[PBEsol on HSE06 geometries] w-AlN, S_N-Li_Al associate, charge +1, spin 1, about Cs symmetry, nucleus: Al with 4 N at 1.86 to 1.93 Å, 1.93 Å from the atom with the most spin, mean of 2 alike (remark: the isotropic part lacks core polarization): ²⁷Al Fermi contact coupling A_iso = -8.92 MHz, axial part b of the aluminum-27 hyperfine interaction (A∥ = A_iso + 2b) = 0.92 MHz
[HSE06] corundum (Al2O3), Re_Al center, charge +2, spin 1, about C1 symmetry, nucleus: Al with 6 O at 1.81 to 2.05 Å, 2.9 Å from the atom with the most spin (remark: the isotropic part lacks core polarization): ²⁷Al Fermi contact coupling A_iso = 8.72 MHz, axial part b of the aluminum-27 hyperfine interaction (A∥ = A_iso + 2b) = 0.96 MHz
[r2SCAN on HSE06 geometries] hexagonal La2O3 (space group P-3m1), Vac_O-Al_La associate, charge -1, spin 1/2, on the O site with 4 La at a mean 2.39 Å, about Cs symmetry, nucleus: Al with 3 O at 1.84 to 1.86 Å, part of the defect, 3.93 Å from the atom with the most spin (remark: the isotropic part lacks core polarization): ²⁷Al Fermi contact coupling A_iso = 0.07 MHz, axial part b of the aluminum-27 hyperfine interaction (A∥ = A_iso + 2b) = 0.63 MHz
[PBEsol on HSE06 geometries] HfZrO4 (space group Pc), Al on Hf's site next to N on O's site, polar orthorhombic phase, Hf and Zr in alternate (001) planes, charge +3, spin 1/2, on the O site with 2 Hf and 1 Zr at a mean 2.11 Å, about C1 symmetry, nucleus: Al with 4 O at 1.79 to 1.89 Å, 1 N at 1.94 Å, 1 Hf at 2.91 Å and 1 Zr at 2.93 Å, part of the defect, 1.94 Å from the atom with the most spin (remark: the isotropic part lacks core polarization): ²⁷Al Fermi contact coupling A_iso = 39.1 MHz, axial part b of the aluminum-27 hyperfine interaction (A∥ = A_iso + 2b) = 5.10 MHz
[PBEsol on HSE06 geometries] zircon-type O4SiZr, Al_Si center, charge +1, spin 1, about C2 symmetry, nucleus: Al with 4 O at 1.68 to 1.79 Å, part of the defect, 1.79 Å from the atom with the most spin (remark: a lower, rearranged state exists; not a gapped ground state in this method; the isotropic part lacks core polarization): ²⁷Al Fermi contact coupling A_iso = -16.0 MHz, axial part b of the aluminum-27 hyperfine interaction (A∥ = A_iso + 2b) = 0.45 MHz
[PBEsol on HSE06 geometries] wurtzite GaN (space group P63mc), Al on Ga's site next to Mn on Ga's site, charge +1, spin 3/2, about C1 symmetry, nucleus: Al with 4 N at 1.88 to 1.90 Å, part of the defect, 3.21 Å from the atom with the most spin (remark: the isotropic part lacks core polarization): ²⁷Al Fermi contact coupling A_iso = 7.73 MHz, axial part b of the aluminum-27 hyperfine interaction (A∥ = A_iso + 2b) = 0.81 MHz